Calculated properties

Q: What does optB88-vdW give for an In dopant on a Ti site (InTi) in delta′-Ti2N (I41/amd) (1 out of 20)?
A: The DOS within ~0.4 eV of EF is 0.557 states/eV per atom.

Task: estimate the HSE result for a neutral F vacancy defect (VF) (1-fold site) in BaAg2TiF8 (P2/m) (36-atom simulation cell, with respect to the elemental phases).
Answer: defect formation enthalpy ΔHf 4.10 eV

Task: estimate the r²SCAN result for a Pt dopant on an Al site (PtAl) in AgAlS2 (P3m1) (1 out of 9).
Answer: total spin moment per cell 1 Bohr magnetons and max. atomic spin moment ms 0.410 Bohr magnetons

Q: What does MACE-MPA-0 (machine-learned potential) give for Mg2CdHgSe4 (P3m1) (remark: without LO-TO splitting)?
A: The highest phonon wavenumber at q = 0 (without LO–TO splitting) is 269 cm-1.

Q: What does HSE give for the WIr5Al4 (110) surface (P4/mmm) (film 8.2 angstroms in thickness)?
A: The computed VBM–CBM gap is 0.00 eV.

Task: estimate the GGA-PBEsol result for a Pb dopant on a Sc site (PbSc) in ScAlO3 perovskite (1 out of 8).
Answer: ΔE_sub 7.87 eV

Task: estimate the r²SCAN result for a neutral B interstitial in Ta3Ru4Cu (Pmmm) (32-atom cell, from the pure elements).
Answer: defect formation enthalpy ΔHf 0.71 eV

Task: estimate the r²SCAN result for the (001) surface of ScIrAl2 (Cmcm) (3.5 Å film).
Answer: E_vac − EF 3.59 eV

Q: What does GGA-PBEsol give for a Te dopant on a Br site (TeBr) (site 2 of 3) in La4AuBr5 (C2/m) (1 out of 15) (remark: doubtful: it relaxed to a cell whose proportions differ from the given one's by over 8%)?
A: The DOS within ~0.4 eV of EF is 0.661 states/eV per atom.

Task: estimate the GGA-PBEsol result for YRu2Ga2C (P4/mmm).
Answer: DOS within ~0.4 eV of EF 0.445 states/eV per atom

Q: What does GGA-PBEsol give for the (010) surface of InAl4As2Sb3 (Cm) (6.4 Å film)?
A: The electron affinity χ is 4.96 eV.

Q: What does MS-B86bl give for a neutral Sc vacancy defect (VSc) (14-fold site) in Sc3RuPt2 (P4/mmm) (24-atom simulation cell, with respect to the elemental phases) (remark: doubtful: it includes the strain energy of another functional's geometry)?
A: The defect formation enthalpy ΔHf is 3.89 eV.